Simulation summary

Ga5PAs4 (I-4m2) by SevenNet-l3i5 (machine-learned potential) → cell volume per atom 23 Å^3/atom
Cs3ReO4 (I-42m) by DFT (r2SCAN) → cell volume per atom 24 Å^3/atom
KNa3OBr2 (Immm) by DFT (PBEsol) → cell volume per atom 24 Å^3/atom
MoCrAs2P2 (Cm) by PET-OMat-S (machine-learned potential) → cell volume per atom 15 Å^3/atom
CrAlF6 (R-3) by DFT (r2SCAN) → cell volume per atom 11 Å^3/atom
Sc4Zr2Al2SiC (I4/mmm) by DFT (PBEsol) → cell volume per atom 20 Å^3/atom
Ni6Ga2N (Fm-3m) by MACE-MPA-0 (machine-learned potential) → cell volume per atom 11 Å^3/atom
YPSe (P21/m) by DFT (r2SCAN) → cell volume per atom 21 Å^3/atom
La5PSe4 (I4/mmm) by r²SCAN+rVV10 → cell volume per atom 28 Å^3/atom
ScTi2Fe3 (P4/mmm) by DFT (r2SCAN) → cell volume per atom 13 Å^3/atom
CrFe5Pd2 (I4/mmm) by DFT (PBEsol) (remark: doubtful) → cell volume per atom 12 Å^3/atom
CdHg5Te6 (P31m) by hybrid DFT (HSE06) → cell volume per atom 35 Å^3/atom
Nb2C (Pnma) by DFT (r2SCAN) → cell volume per atom 14 Å^3/atom
Cs3K2LiBi2 (R-3m) by TPSS → cell volume per atom 45 Å^3/atom
Sc5GeS5 (C2/m) by HSE12s → cell volume per atom 20 Å^3/atom
V2MoAu (P4/nmm) by DFT (PBEsol) → cell volume per atom 15 Å^3/atom